Computed values

According to rev-vdW-DF2 on r²SCAN+rVV10 geometries, the reaction Si-O + H2O → Si-OH + H-O of one molecule with one Si-O bond in OH-containing amorphous SiO$_{2}$ (OH/Si molar ratio 1/6, cell composition Si$_{36}$O$_{75}$H$_{6}$) (attack on Si bonded to 4 O, cleaving one typical 1.61 Å bond to O that bridges 2 Si at 171°) (remark: not checked against measurements; the glass is a bond-switching model) has an energy of the molecule beside the bond before it reacts (relative to the free gas and the empty glass) of -0.34 eV.
At the a mean-field microkinetic model on RPBE//rev-vdW-DF2 (worse than guessing on published processes) level, thermal ALD of Ru on Ru(0001) from Ru(dmpd)2, then O3, then H2 (doses: 10 Pa for 2 s then 100 Pa for 10 s then 100 Pa for 10 s, with 5 s purges, dmpd: 2,4-dimethylpentadienyl) (remark: this model missed its lab check; the model has no sink for the precursor's carbon, so any that stays limits growth; etching; that may be false, as this functional puts deposition too far uphill; etching may be this functional's error) shows a net Ru growth per cycle (400 °C) of -1.1 atoms/nm².
At the rev-vdW-DF2 with HSE06 band edges level, B in an interstitial position ($\mathrm{B_{i}}$) in α-Bi$_{2}$Te$_{3}$ (chemical potentials referenced to the elemental phases) (remark: a lower state may be missing; not checked against measurements) shows a formation energy with Fermi level in mid gap of 2.27 eV and a most stable charge with Fermi level in mid gap of 3 e.
At the r²SCAN ΔSCF level, Nb on Ge's site in rutile GeO2 (P42/mnm) (charge +1, atom: Ge with 6 O at 1.85 to 1.91 Å, 2.9 Å from the defect) (remark: such values missed their lab check) shows a core-level Ge 2p binding-energy shift (relative to the perfect crystal) of 0.39 eV, an initial-state part of the Ge 2p shift (relative to the perfect crystal) of 0.43 eV and a final-state (screening) part of the Ge 2p shift (relative to the perfect crystal) of -0.04 eV.